First-principles data

When SiH3(NMe2) adsorbed on a free monolayer of WSe2 (molecularly adsorbed at 0.66 per nm²) is calculated with r2SCAN+rVV10, the closest nonbonded contact between adsorbate H and surface Se is 3.06 angstrom. We ran HSE06 ΔSCF on r2SCAN+rVV10 geometries on a surface O atom (bonded to 3 Si; 3.7 Å below the adsorbate-free surface's top heavy atom) beside reacted SiPh(OMe)3 (split into C8H11O2Si (on O) and CH3O (on Si)) on dried amorphous SiO₂ substrate with exposed, strained silicon sites and 1.4 × 10¹⁴ free OH groups per cm² (adsorption density 0.69 nm⁻²) (remark: its lab check passed, but had no case like this; one small patch, and a learned potential made the glass; the surface is metastable, as it has a lower form; other products may be lower) and found that its O 1s XPS binding energy referred to the vacuum level of the surface before adsorption and calibrated to a single measured peak is 539.06 eV and its O 1s relative binding energy (substrate line set to zero) is 0.90 eV. We ran DFT-HSE06 on O-vacancy defect in low-density a-InGaZnO₄ (4.75 g cm⁻³) (number of atoms: 168, sample index: 5, Fermi level: CBM, reference: ½O₂) (remark: a learned potential made the glass; not checked against measurements; corrected for the glass's own relaxation) and found that its sum of the lowest formation energy and the long-range migration barrier, charge +2 is 4.47 eV. We ran HSE06 on r2SCAN+rVV10 geometries on parallel-stacked bilayer H-MoTe₂ (AbA BcB) (registry given bottom first, anions in caps) (remark: not checked against measurements) and found that its calculated electronic band gap is 1.47 eV. We ran DFT-PBEsol on Ba-substituted perovskite SrTiO₃ (4 Ba on Sr sites per 8 formula units) (one quasi-random cell, (001) film at +2% biaxial strain, space group Ama2, pseudocubic axes a ≤ b) (remark: not checked against measurements; for one orientation of the dopants; the cell is polar, so this may be a frozen ferroelectric's response; omits the quantum motion that keeps real SrTiO3 non-polar; includes local shifts around the defects) and found that its formal-charge ionic polarization is 27.9 μC/cm². When YNi4Si in Cmmm (r2SCAN structure, axes c < a < b) is calculated with DFT-r2SCAN, the G/A (ballistic) across (001) is 0.680 ×10¹⁵ S/m², the G/A (ballistic) across (100) is 0.581 ×10¹⁵ S/m², the G/A (ballistic) across (010) is 0.728 ×10¹⁵ S/m², the G/A (ballistic) across (110) is 0.611 ×10¹⁵ S/m², the G/A (ballistic) across (101) is 0.645 ×10¹⁵ S/m² and the G/A (ballistic) across (011) is 0.717 ×10¹⁵ S/m². We ran B2GP-PLYP-D3(BJ)//ωB97X-D3(BJ) on gaseous Ge2H6 (name: digermane) (remark: not checked against measurements) and found that its adiabatic ionization potential is 9.23 eV. When an additional F atom in a-Ti₃₇Al₂₇C₃₆ (averaged over cells, 50% occupancy of the most stable site in equilibrium with ideal F₂ gas) is calculated with PBEsol on rescaled r2SCAN geometries (remark: not checked against measurements; a cell of the glass isn't fully settled; the glass itself settled at a site, which makes this unsure; a site's energy may be too low, if the glass itself settled; a most stable site has a host atom moved to another place, and a lower one may have been missed; a learned potential made the glass), the gas pressure at 25 °C as log₁₀(p/bar) is -114.9, the gas pressure at 100 °C as log₁₀(p/bar) is -90.0 and the gas pressure at 400 °C as log₁₀(p/bar) is -46.2. We ran r2SCAN + Kubo-Greenwood on PBEsol geometries on Al lattice sites left vacant at random in NiAl (nickel monoaluminide) in Pm-3m (6.1 defects per 100 lattice sites, i.e. 12% of the Al sublattice, static lattice, directionally averaged) (remark: not checked against measurements) and found that its residual (zero-temperature) resistivity is 23.5 μΩ·cm and its residual resistivity per unit defect concentration is 3.8 μΩ cm per % of sites. When the isolated neutral Zr–Cd diatomic system (head-on impact, CM-frame energies, lowest electronic state obtained) is calculated with scalar-relativistic LDA (remark: not checked against measurements), the r_min at 1000 eV is 0.690 angstrom and the r_min at 3000 eV is 0.4869 angstrom. When a tantalum interstitial (Taᵢ) in beta-trisilicon tetranitride in P6₃/m (charge -2, spin 1/2, about C1 symmetry, nucleus: Ta with 5 N at 2.39 to 2.69 Å and 3 Si at 2.46 to 2.70 Å, part of the defect and with the most spin) is calculated with DFT-HSE06 (remark: a lower, rearranged state exists), the net spin within the atom's Voronoi cell is 0.787 electrons, the s contribution to the site's PAW-sphere spin magnetisation is 0.275 electrons, the Np↑ − Np↓ in the atom's PAW sphere is -0.002 electrons and the integrated d spin density inside the atomic PAW sphere is 0.569 electrons. When the reaction Ru(chd)* → Ru* + chd* on Ru(10-15) (chd: 1,3-cyclohexadiene) is calculated with harmonic transition-state theory on r2SCAN+rVV10//rev-vdW-DF2 (remark: the same calculation in rev-vdW-DF2 missed its lab check on barriers), the 200 °C forward rate constant, log10(k/s⁻¹) is 6.2, the 300 °C forward rate constant, log10(k/s⁻¹) is 7.4, the 400 °C forward rate constant, log10(k/s⁻¹) is 8.3 and the lg(k_rev/s⁻¹) at 300 °C, site-normalised, unit coverages is 7.8. When rock salt GaN with compensating vacancies on 2.08% of the cation sites and compensating vacancies on 2.08% of the N sites (no applied stress or strain, modeled with a Ga₄₇N₄₇ cell) is calculated with r2SCAN+rVV10, the average QTAIM atomic charge of Ga is 1.75 e and the average QTAIM atomic charge of N is -1.75 e. We ran DFT-r2SCAN on wurtzite AlN with Mg on 16.7% of the cation sites and Si on 16.7% of the cation sites ((0001) film at +1% biaxial strain, one quasi-random Al32Mg8Si8N48 cell) (remark: not checked against measurements) and found that its open-circuit longitudinal sound velocity along the c axis is 10.51 km/s. We ran r2SCAN+rVV10 on the reaction TiI4 → TiI3* + I* on bare TiN(100) slab (A = 1.16 nm² per cell) (remark: this method missed its lab check on barriers) and found that its activation barrier from the adsorbed state is 0.75 eV and its energy of the transition state with respect to the separated reactants is -3.74 eV. We ran DFT-PBEsol on the Σ5 (001) twist grain boundary in rock-salt MgO (remark: not checked against measurements; the cut leaves faces that lie above the crystal's plain ones) and found that its work of separation, W_sep is 1.08 J/m^2. When the gas-phase reaction HfCpCl3 + cyclo[NHSiH2NHSiH2] → Hf(NHSiH2NHSiH2Cl)CpCl2 (second reactant: a molecular model of a silazane ring of two Si; surface modeled: silicon nitride) is calculated with ωB97M-V//ωB97X-D3(BJ), the Eckart-barrier tunneling enhancement factor at the highest saddle point at 100 °C is 1, the Eckart-barrier tunneling enhancement factor at the highest saddle point at 200 °C is 1, the Eckart-barrier tunneling enhancement factor at the highest saddle point at 300 °C is 1 and the Eckart-barrier tunneling enhancement factor at the highest saddle point at 400 °C is 1. When the reaction Al(Me-amd)* → Al* + Me-amd* on Ni(111) (Me-amd: N,N'-dimethylacetamidinate) is calculated with optB88-vdW//rev-vdW-DF2 (remark: this method puts whole depositions too far uphill), the energy of reaction with all species adsorbed separately is 0.87 eV. When a short-circuited Mo(110)/Hf₀.₅Zr₀.₅O₂(001)/Mo(110) capacitor with a polar Pca2_1 film (8-cation-layer ordered-alloy film, bcc-Mo electrodes strained to the film lattice, monodomain, sharp interfaces, P relative to cubic fluorite, topmost cation layer fully substituted with La, 1/2 O vacancies at the top interface per cation in that layer, P pointing away from the top electrode) is calculated with RPBE on r2SCAN+rVV10 geometries (remark: the same calculation in HSE06 missed its lab check), the conduction-band offset from the electrode Fermi level (P away from the interface) is 2.04 eV, the Φn (P pointing toward the interface) is 1.27 eV, the p-type SBH (polarization away from the interface) is 2.10 eV and the hole injection barrier at the electrode to which the polarization points is 2.88 eV. When the gas-phase DEA reaction BCl₂ + e⁻ → BCl + Cl⁻ is calculated with r2SCAN-D4//ωB97X-D3(BJ) (remark: not checked against measurements), the thermodynamic energy threshold E_thr at 0 K is 0.33 eV. We ran ωB97M-V//PBE0-D3(BJ) on the gas-phase reaction Cu(hfac)(NCMe) → Cu(hfac) + MeCN (NCMe: acetonitrile, hfac: hexafluoroacetylacetonato) (remark: this method missed its lab check) and found that its bond dissociation enthalpy at 298 K is 125.7 kJ mol⁻¹, its Gibbs free energy of reaction at 298 K and 1 bar is 90 kJ mol⁻¹, its Gibbs free energy of reaction at 500 K and 1 bar is 63 kJ mol⁻¹ and its Gibbs free energy of reaction at 700 K and 1 bar is 36 kJ mol⁻¹. When N on O's site in beta-Ga2O3 in C2/m (charge -1, at a 4-fold site of O, Cs symmetry, local vibrational mode: the only one, mainly a stretch of Ga-N) is calculated with PBEsol at r2SCAN's lattice (remark: its lab check passed, but had no case like this; may lie within the host's longitudinal optical band), the wave number within the harmonic approximation is 818 cm⁻¹. When the gas-phase dissociative ionization e⁻ + SiEtF2 → SiF2 + C2H5⁺ + 2 e⁻ is calculated with r2SCAN-D4//ωB97X-D3(BJ) (remark: not checked against measurements), the thermodynamic energy threshold E_thr at 0 K is 10.03 eV. We ran PBEsol on r2SCAN geometries on Mo interstitial in a-Si₄O₅N₂ (cell average, taking the minimum-energy configuration from each cell) (remark: not checked against measurements; a learned potential made the glass) and found that its (+1/+2) double donor level above the valence band is 0.78 eV and its (0/+1) donor level above the valence band is 1.72 eV.